1. otherwise Cl-saturated Ge(001)(2×1), reaction C2H4(g) → C2H4* (addition to dangling bonds; one C atom bonds to each site) at the two atoms of one dimer (bare Ge and bare Ge), periodic surface cell, 2.56 nm²: transition-state theory on HSE06-D3(BJ)//r²SCAN+rVV10 with a ωB97M-V cluster correction (remark: r2SCAN+rVV10 missed its lab check on barriers) log10 of the rate of crossing the barrier in s⁻¹ (from the gas at 1 Torr, per free site, 400 °C) 4.7, log10 of the rate of crossing the barrier in s⁻¹ (from the gas at 1 Torr, per free site, 500 °C) 4.3, log10 of the rate constant of crossing the barrier in s⁻¹ (from the adsorbed state, 300 °C) 7.5, log10 of the rate constant of crossing the barrier in s⁻¹ (from the adsorbed state, 400 °C) 8.2, log10 of the rate constant of crossing the barrier in s⁻¹ (from the adsorbed state, 500 °C) 8.7